Compound; Case; Functional; Result
third transition state in the aqueous cleavage of the Si-Ge bond of Si(OSiH3)3-GeH3 (a cluster model of SiGe under its native oxide) by F⁻; "3 further explicit waters, etchant at 1 mol/L, associative path; at this point: Si-O forms"; ωB97M-V/SMD//B3LYP-D4; "intrinsic atomic orbital (IAO) charge on the Si center 1.95 e; charge of the departing Ge atom in the intrinsic atomic orbital basis -0.39 e; WBI of the forming Si–O bond 0.18"
second intermediate in the aqueous cleavage of the Si-Si bond of Si(OH)3-SiH3 (a cluster model of silicon) by OH⁻; "6 further explicit waters, etchant at 1 mol/L, associative path; at this point: with the bond broken and a new group on the center"; ωB97M-V/SMD//B3LYP-D4; "intrinsic atomic orbital (IAO) charge on the Si center 1.93 e; charge of the departing Si atom in the intrinsic atomic orbital basis -0.28 e"
second transition state in the aqueous cleavage of the Si-Si bond of SiH2(OH)-Si(GeH3)3 (a cluster model of SiGe) by water; "3 further explicit waters, in pure water, direct path with no adduct; at this point: H transfer"; ωB97M-V/SMD//B3LYP-D4; "intrinsic atomic orbital (IAO) charge on the Si center 1.39 e; charge of the departing Si atom in the intrinsic atomic orbital basis -0.25 e"
intermediate (INT) along the aqueous-phase pathway for Si–Ge bond breaking by the OH⁻ anion in the Si(SiH3)2(OH)-GeH3 cluster model of SiGe; "3 further explicit waters, etchant at 1 mol/L, direct path with no adduct; at this point: with the bond broken and a new group on the center"; ωB97M-V/SMD//B3LYP-D4; "intrinsic atomic orbital (IAO) charge on the Si center 1.06 e; charge of the departing Ge atom in the intrinsic atomic orbital basis -0.36 e"
the second intermediate in the aqueous cleavage of the Si-Ge bond of Si(GeH3)(OH)2-GeH3 (a cluster model of SiGe) by OH⁻ with N(CH3)4⁺; "3 further explicit waters, etchant at 1 mol/L, its parts already together, associative path; at this point: with the bond broken and a new group on the center"; ωB97M-V/SMD//B3LYP-D4; "intrinsic atomic orbital (IAO) charge on the Si center 1.56 e; charge of the departing Ge atom in the intrinsic atomic orbital basis -0.38 e"
third transition state in the aqueous cleavage of the Si-Sb bond of SiH2(OH)-SbH2 (a cluster model of antimony-doped silicon) by OH⁻; "3 further explicit waters, etchant at 1 mol/L, associative path; at this point: H transfer"; ωB97M-V/SMD//B3LYP-D4; "intrinsic atomic orbital (IAO) charge on the Si center 1.34 e; charge of the departing Sb atom in the intrinsic atomic orbital basis -0.15 e"
second intermediate in the cleavage of the Si–Ge bond of the SiGe cluster model SiH(GeH3)(OH)-GeH3 by OH⁻ in aqueous solution; "3 further explicit waters, etchant at 1 mol/L, associative path; at this point: with the bond broken and a new group on the center"; ωB97M-V/SMD//B3LYP-D4; "intrinsic atomic orbital (IAO) charge on the Si center 1.25 e; charge of the departing Ge atom in the intrinsic atomic orbital basis -0.37 e"
the third transition state in the aqueous cleavage of the Si-Si bond of Si(SiH3)2(OH)-SiH3 (a cluster model of silicon) by HF; "1 further explicit water, etchant at 1 mol/L, associative path; at this point: H transfer"; ωB97M-V/SMD//B3LYP-D4; "intrinsic atomic orbital (IAO) charge on the Si center 1.07 e; charge of the departing Si atom in the intrinsic atomic orbital basis 0.04 e"
intermediate in the aqueous cleavage of the Si-Ge bond of Si(OSiH3)2(GeH3)-GeH3 (a cluster model of SiGe under its native oxide) by water; "3 further explicit waters, in pure water, direct path with no adduct; at this point: with the bond broken and a new group on the center"; ωB97M-V/SMD//B3LYP-D4; "intrinsic atomic orbital (IAO) charge on the Si center 1.54 e; charge of the departing Ge atom in the intrinsic atomic orbital basis -0.31 e"
the second intermediate in the aqueous cleavage of the Si-H bond of Si(OH)2F-H by OH⁻; "3 further explicit waters, etchant at 1 mol/L, associative path; at this point: with the bond broken and a new group on the center"; ωB97M-V/SMD//B3LYP-D4; "intrinsic atomic orbital (IAO) charge on the Si center 1.99 e; charge of the departing H atom in the intrinsic atomic orbital basis -0.53 e"